First-principles data

Calculations on BaMgPd$_2$Al$_2$ in P-3m1 with HISS+SOC yield a DOS within ~0.2 eV of E$_F$ of 0.458 states/eV per atom.

Calculations on Cs$_2$ZnF$_5$ in P4/mmm ((001) in-plane biaxial strain of +1%) with GGA-PBEsol yield a calculated band gap E$_g$ of 0.0 eV.

Calculations on Nb$_3$Ta$_2$Mo$_4$ in P-3m1 with MACE-MPA-0 (machine-learned potential) yield an elastic modulus C$_{44}$ of 112.2 GPa, a polycrystalline Poisson's ratio ν (Hill average) of 0.368, a longitudinal sound velocity v$_l$ (polycrystalline) of 5.587 km s⁻¹, a polycrystalline shear wave velocity of 2.550 km s⁻¹ and an elastic Debye temperature θ$_D$ of 332.8 K.

With SOGGA, we obtain for Cd$_3$Zn$_2$Sn in P4/mmm (remark: doubtful) a DOS within ~0.2 eV of E$_F$ of 0.363 states/eV per atom.

Calculations on CsZnBiF$_6$ in P312 ((10-10) in-plane biaxial strain of -1%) with GGA-PBEsol yield an atomic volume of 21 Å³/atom.

Calculations on Au$_4$PdSn$_3$ in Pmm2 with r²SCAN yield a ΔH$_f$ of -0.1 eV atom⁻¹.

Calculations on Ga5AlAs6 in P3m1 with PET-OMAD-S+D3(BJ) (machine-learned potential) yield a κ$_l$,avg (300 K) of 23.89 W/(m K), a κ$_{ph}$(300 K) perpendicular to the c axis of 26.13 W/(m K), a κ$_{ph}$ ∥ c at room temperature of 19.41 W/(m K) and an average lattice thermal conductivity of the isotopically pure crystal at room temperature of 24.20 W/(m K).

Calculations on ordered Ba$_{0.5}$Ca$_{0.5}$ZnGe in P-3m1 with PET-OMAD-S (machine-learned potential) yield a lowest optical phonon frequency at Γ (imaginary shown as negative) of 66.31 1/cm.